At the HSE06 on r2SCAN+rVV10 geometries level, La-doped antipolar orthorhombic Pbca ZrO<sub>2</sub> with 6.25% La on the cation sites and 1.56% charge-compensating O vacancies on the O sites (clamped to the polar phase's (001) plane at -3% biaxial strain, in its own lowest orientation, one quasi-random Zr30La2O63 cell) (remark: not checked against measurements) shows a ΔE<sub>HOMO</sub> relative to the polar Pca2_1 film, aligned at the anions of -0.11 eV and a ΔE<sub>C</sub> relative to the polar Pca21 film (aligned at the anions) of -0.18 eV.
At the HSE06 on r2SCAN+rVV10 geometries level, Gd-doped antipolar orthorhombic Pbca Hf<sub>0.5</sub>Zr<sub>0.5</sub>O<sub>2</sub> with 12.5% Gd on the cation sites and 3.12% charge-compensating O vacancies on the O sites (clamped to the polar phase's (111) plane at -2% biaxial strain, in its own lowest orientation, one quasi-random Hf14Zr14Gd4O62 cell) (remark: not checked against measurements; 4f levels left out) shows a ΔE<sub>HOMO</sub> relative to the polar Pca2_1 film, aligned at the anions of -0.06 eV and a ΔE<sub>C</sub> relative to the polar Pca21 film (aligned at the anions) of 0.06 eV.
At the HSE06 on r2SCAN+rVV10 geometries level, ZrO<sub>2</sub> (polar orthorhombic Pca2₁) doped with Lu on 6.25% of the cation sublattice and charge-balanced by vacancies on 1.56% of O sites (clamped to the polar phase's (001) plane at -2% biaxial strain, in its own lowest orientation, one quasi-random Zr30Lu2O63 cell) (remark: not checked against measurements) shows a ΔE<sub>HOMO</sub> relative to the polar Pca2_1 film, aligned at the anions of -0.08 eV and a ΔE<sub>C</sub> relative to the polar Pca21 film (aligned at the anions) of -0.04 eV.
At the HSE06 on r2SCAN+rVV10 geometries level, Y-doped antipolar orthorhombic Pbca ZrO<sub>2</sub> with 12.5% Y on the cation sites and 3.12% charge-compensating O vacancies on the O sites (clamped to the polar phase's (001) plane at 0% biaxial strain, in its own lowest orientation, one quasi-random Zr28Y4O62 cell) (remark: not checked against measurements; a more distorted form of the stress-free polar phase is lower) shows a ΔE<sub>HOMO</sub> relative to the polar Pca2_1 film, aligned at the anions of -0.08 eV and a ΔE<sub>C</sub> relative to the polar Pca21 film (aligned at the anions) of 0.21 eV.
According to HSE06 on r2SCAN+rVV10 geometries, tetragonal HfO<sub>2</sub>:Ce (P42/nmc, Ce at 12.5% of cations) (clamped to the polar phase's (001) plane at 0% biaxial strain, in its own lowest orientation, one quasi-random Hf28Ce4O64 cell) (remark: not checked against measurements; the tetragonal cell is distorted, and is tetragonal only on average) has a ΔE<sub>HOMO</sub> relative to the polar Pca2_1 film, aligned at the anions of -0.11 eV and a ΔE<sub>C</sub> relative to the polar Pca21 film (aligned at the anions) of -0.09 eV.
At the HSE06 on r2SCAN+rVV10 geometries level, HfO<sub>2</sub> (polar orthorhombic Pca2₁) doped with Gd on 6.25% of the cation sublattice and charge-balanced by vacancies on 1.56% of O sites (clamped to the polar phase's (111) plane at +1% biaxial strain, in its own lowest orientation, one quasi-random Hf30Gd2O63 cell) (remark: not checked against measurements; 4f levels left out) shows a ΔE<sub>HOMO</sub> relative to the polar Pca2_1 film, aligned at the anions of 0.00 eV and a ΔE<sub>C</sub> relative to the polar Pca21 film (aligned at the anions) of 0.00 eV.
At the HSE06 on r2SCAN+rVV10 geometries level, tetragonal (P42/nmc) HfO2 with Ba on 6.25% of the cation sites and compensating vacancies on 3.12% of the O sites (clamped to the polar phase's (001) plane at 0% biaxial strain, in its own lowest orientation, one quasi-random Hf30Ba2O62 cell) (remark: not checked against measurements; the tetragonal cell is distorted, and is tetragonal only on average) shows a ΔE<sub>HOMO</sub> relative to the polar Pca2_1 film, aligned at the anions of -0.08 eV and a ΔE<sub>C</sub> relative to the polar Pca21 film (aligned at the anions) of 0.33 eV.
At the HSE06 on r2SCAN+rVV10 geometries level, Hf<sub>0.5</sub>Zr<sub>0.5</sub>O<sub>2</sub> in the antipolar Pbca structure, dual-substituted on the cation sublattice with 6.25% Y and 6.25% Ta (clamped to the polar phase's (001) plane at +2% biaxial strain, in its own lowest orientation, one quasi-random Hf14Zr14Y2Ta2O64 cell) (remark: not checked against measurements) shows a ΔE<sub>HOMO</sub> relative to the polar Pca2_1 film, aligned at the anions of -0.07 eV and a ΔE<sub>C</sub> relative to the polar Pca21 film (aligned at the anions) of -0.17 eV.
According to HSE06 on r2SCAN+rVV10 geometries, Y-doped antipolar orthorhombic Pbca Hf<sub>0.5</sub>Zr<sub>0.5</sub>O<sub>2</sub> with 12.5% Y on the cation sites and 3.12% charge-compensating O vacancies on the O sites (clamped to the polar phase's (111) plane at 0% biaxial strain, in its own lowest orientation, one quasi-random Hf14Zr14Y4O62 cell) (remark: not checked against measurements) has a ΔE<sub>HOMO</sub> relative to the polar Pca2_1 film, aligned at the anions of -0.07 eV and a ΔE<sub>C</sub> relative to the polar Pca21 film (aligned at the anions) of -0.05 eV.
At the HSE06 on r2SCAN+rVV10 geometries level, tetragonal (P42/nmc) ZrO2 with Ga on 12.5% of the cation sites and compensating vacancies on 3.12% of the O sites (clamped to the polar phase's (111) plane at +2% biaxial strain, in its own lowest orientation, one quasi-random Zr28Ga4O62 cell) (remark: not checked against measurements; the polar phase is strongly distorted; the tetragonal cell is distorted, and is tetragonal only on average) shows a ΔE<sub>HOMO</sub> relative to the polar Pca2_1 film, aligned at the anions of -0.03 eV and a ΔE<sub>C</sub> relative to the polar Pca21 film (aligned at the anions) of 0.29 eV.
According to HSE06 on r2SCAN+rVV10 geometries, Er-doped tetragonal (P42/nmc) HfO<sub>2</sub> with Er on 6.25% of cation sites and compensating vacancies on 1.56% of O sites (clamped to the polar phase's (111) plane at +2% biaxial strain, in its own lowest orientation, one quasi-random Hf30Er2O63 cell) (remark: not checked against measurements; the tetragonal cell is distorted, and is tetragonal only on average; 4f levels left out) has a ΔE<sub>HOMO</sub> relative to the polar Pca2_1 film, aligned at the anions of -0.04 eV and a ΔE<sub>C</sub> relative to the polar Pca21 film (aligned at the anions) of 0.87 eV.
At the HSE06 on r2SCAN+rVV10 geometries level, ZrO<sub>2</sub> (polar orthorhombic Pca2₁) doped with Ba on 6.25% of the cation sublattice and charge-balanced by vacancies on 3.12% of O sites (clamped to the polar phase's (111) plane at +2% biaxial strain, in its own lowest orientation, one quasi-random Zr30Ba2O62 cell) (remark: not checked against measurements; the polar phase is strongly distorted; the best-oriented polar phase is strongly distorted) shows a ΔE<sub>HOMO</sub> relative to the polar Pca2_1 film, aligned at the anions of 0.00 eV and a ΔE<sub>C</sub> relative to the polar Pca21 film (aligned at the anions) of 0.00 eV.